Computed values

Crystal	System	Theory	Remark	Result
α-cristobalite SiO2(101) with 4.9 NH2 per nm²	band of the N-H stretch of NH2 bonded to Hf and Si (the higher in wavenumber of 2 such; one mode per cell) at the reacting site after the step N-H* + HfCl4 → N-HfCl3* + HCl, 1.6 nm² cell	HSE06-D3(BJ)	such values missed their lab check in r2SCAN+rVV10; one of several forms of this termination; the product may have lower forms	ν̃_harm 3561 cm-1
Si(100)-2×1 saturated with one NH<sub>2</sub> and one H per dimer (NH<sub>2</sub> groups aligned on one side of the row)	band of the N-H stretch of NH bonded to Hf and Si (one mode per cell) at the reacting site after the step N-H* + HfCl4 → N-HfCl3* + HCl, 1.2 nm² cell	r²SCAN+rVV10	the product may have lower forms	ν̃_harm 3429 cm-1; ν<sub>anh</sub> (Morse estimate) 3262 cm-1; harmonic frequency ω of the deuterated analog (D for H) 2506 cm-1